Formula, Space group, Case, Method, Remark, ²⁵Mg A-tensor eigenvalue closest to zero [MHz], ²⁵Mg principal hyperfine coupling constant of intermediate magnitude [MHz], Largest-magnitude ²⁵Mg A-tensor eigenvalue [MHz]
alpha-quartz GeO2, P3121, "Mg on Ge's site, charge +2, spin 2, about C1 symmetry, nucleus: Mg with 5 O at 2.00 to 2.24 Å, part of the defect, 3.42 Å from the atom with the most spin", HSE06, "a lower, rearranged state exists; the ground state is unsure; the isotropic part lacks core polarization", 2.17, 2.25, 2.35
sapphire (aluminium oxide), -, "Mg–C defect pair (Mg_Al–C_O), charge -1, spin 1, about C1 symmetry, nucleus: Mg with 5 O at 1.93 to 2.17 Å and 1 C at 2.20 Å, part of the defect, 2.2 Å from the atom with the most spin", HSE06, the isotropic part lacks core polarization, -5.12, -5.16, -9.08